Calculated properties

Cu2CdSiS4 (Pmn21), Zn substituting for Cd, 1 in 4
functional: r²SCAN
unit cell dimension a: 7.533 Å
b-axis lattice constant: 6.436 Å
unit-cell parameter c: 6.208 Å
avg. dopant–NN distance (4 neighbors): 2.375 Å
relative change in mean atomic volume: -1.560 %

rhombohedral KLa₂TaO₆ (R3, No. 146), Ti replacing Ta, 1/4 substitution
functional: optB88-vdW
M_tot per cell: 1 μ_B
largest on-site spin moment: 0.264 μ_B

RbLiSe (P4/nmm), neutral Li vacancy, 24-atom cell
functional: r²SCAN
M_tot per cell: 1 μ_B
largest on-site spin moment: 0.127 μ_B

Rb2Zn2OS2 (C2/m), neutral S interstitial, 28-atom cell, from the pure elements
functional: SevenNet-0+D3(BJ) (machine-learned potential)
defect formation energy: 1.0 eV